Calculated properties

- HfO$_{2}$:Ti (6.25 cat%) in the monoclinic P21/c phase, epitaxial constraint: polar phase (001), biaxial strain -3%, orientation of lowest energy for this phase, 1 SQS, Hf$_{30}$Ti$_{2}$O$_{64}$: r²SCAN+rVV10 monoclinic angle 97.7 degrees, volume per cation site 32.63 Å³, mean in-plane stress (positive if tensile) -14.6 GPa
- amorphous InGaZnO$_{4}$ surface at a coverage of 6.9 OH per nm², C atom (bonded to H and 2 C) of intact adsorbed hexafluoroacetylacetone (enol), at a coverage of 0.86/nm²: r²SCAN on r²SCAN+rVV10 geometries (remark: one small patch, and a learned potential made the glass; the surface is metastable, as it has a lower form; at best metastable, as a reacted form is lower; a bond of the surface opens) Bader charge of C (ground state) 0.11 e, Bader charge of C (with the core hole, counting its charge) -1.19 e, adsorbate's gain of Bader electrons with the core hole (which overstates the charge transfer) 0.20
- polar orthorhombic (Pca21) ZrO$_{2}$ with La on 6.25% of the cation sites and compensating vacancies on 1.56% of the O sites, (111) layer strained biaxially by +1%, random alloy modelled by a single Zr$_{30}$La$_{2}$O$_{63}$ SQS, no domain walls, long axis as 1 and polarization direction as 3, fluorite taken as the nonpolar reference: r²SCAN+rVV10 (remark: not checked against measurements) piezoelectric constant d33,f of a clamped film (along its normal) -2.60 pm/V
- CH$_{3}$NCH$_{2}$ adspecies on the Si-terminated (011) surface of PtSi (cell axes b < a < c): r²SCAN+rVV10//rev-vdW-DF2 (remark: the same calculation in rev-vdW-DF2 missed its lab check) adsorption energy (negative if bound) -2.29 eV, formation energy (against CH4(g), NH3(g) and H2(g)) 1.20 eV
- free-standing ($\bar{1}$01) slab of monoclinic (P21/c) HfO$_{2}$ with 8 cation layers, HCl uptake: 3 per 35 Å² per face: one-shot HSE06 on r²SCAN+rVV10 orbitals and geometries (remark: this method missed its lab check; some molecules are loosely bound and turn easily; sensitive to the arrangement of H; the k-mesh can miss a band edge) ionisation energy (from the bulk band edge, mean of both faces) 8.73 eV
- bare Si(100), with buckled dimers (p(2×2)), surface Si atom (bonded to 3 Si, and to O of the adsorbate; 0.3 Å below the adsorbate-free surface's top heavy atom) beside reacted MoOCl4 (split into Cl2MoO (on Si) and 2 × Cl (on Si)), coverage 0.85 per nm²: r²SCAN ΔSCF on r²SCAN+rVV10 geometries (remark: its lab check passed, but had no case like this; other products may be lower) core-level Si 2p3/2 binding energy (from the vacuum level of the adsorbate-free surface, calibrated to one measured line) 105.49 eV, core-level Si 2p3/2 binding-energy shift (relative to the substrate's own line) 1.24 eV, initial-state part of the Si 2p3/2 shift (relative to the substrate's own line) 1.02 eV, final-state (screening) part of the Si 2p3/2 shift (relative to the substrate's own line) 0.22 eV
- monoclinic ZrO2 (P21/c), C on O's site next to N on O's site, charge +1, on the O site with 3 Zr at 2.05 to 2.16 Å, atom: Zr with 5 O at 2.11 to 2.18 Å, 1 N at 2.15 Å and 1 C at 2.34 Å, 2.2 Å from the defect: HSE06 ΔSCF on r²SCAN geometries (remark: such values missed their lab check, which had only other elements; less sure, as charge may have moved towards the hole) core-level Zr 3d binding-energy shift (relative to the perfect crystal) -0.78 eV
- the second transition state in the aqueous cleavage of the Si-C bond of SiF3-CH3 (a cluster model of a low-k organosilicate) by HF2⁻, 2 further explicit waters, etchant at 1 mol/L, associative path; at this point: Si-F forms and H transfer: ωB97M-V/SMD//B3LYP-D4 Si-C Wiberg bond order (bond to the leaving group) 0.72, intrinsic atomic orbital charge on the central Si 1.91 e, intrinsic atomic orbital charge on the leaving C -0.94 e, Si-F Wiberg bond order (forming bond) 0.27